{"formula": "Li4SrPb3N4", "sg": "#121", "xc": "revTPSS", "remark": "doubtful: it includes the strain energy of another functional's geometry", "energy of mixing from LiSrN and LiPbN in the P42/mmc structure [meV/atom]": 1.829}